tetragonal Mg4SbSn (P4/mmm) | DFT (PBEsol) | lowest Γ-point phonon frequency excluding acoustic modes (imaginary reported as negative) 71.13 1/cm | basal-plane resistivity due to electron-phonon scattering at 300 K 24.47 μΩ·cm | c-axis resistivity due to electron-phonon scattering at 300 K 24.28 μΩ·cm | electron-phonon coupling constant λ 0.468 | mean free path of electrons at 300 K 6.891 nm
tetragonal AgAl2LiSe4 (I-42m), under +3.6% shear between [110] and [001] | AM05 | computed E_gap 1.5 eV
B4PAsSb2 (Pmm2) | PET-OMat-S (machine-learned potential) | E_form 0.2 eV per atom
tetragonal CsInTe2 (I-4m2) | DFT (PBEsol) | elastic modulus C13 15.26 GPa | elastic modulus C33 31.74 GPa | elastic modulus C44 13.13 GPa | isotropic Poisson ratio (VRH) 0.270 | polycrystalline longitudinal sound velocity 2.700 km/s | transverse acoustic velocity vT in polycrystalline form 1.515 km/s
trigonal F6HgKLi (P312) | DFT (PBEsol) | lowest Γ-point phonon frequency excluding acoustic modes (imaginary reported as negative) -94.49 1/cm
tetragonal F5HgRb2 (P4/mmm), in the Cs2HgF5 lattice | HSE06 hybrid DFT | lowest Γ-point phonon frequency excluding acoustic modes (imaginary reported as negative) -49.49 1/cm
stannite Cu2GeS4Zn, (001) in-plane biaxial strain of -1% | M05-2X | computed direct band gap 4.522 eV; vs lab value: unstrained Cu2GeS4Zn (stannite, I-42m): band gap = 2.25 eV (300 K, direct)
rhombohedral CNTiV (R3m) | HISS | lowest Γ-point phonon frequency excluding acoustic modes (imaginary reported as negative) 199.7 1/cm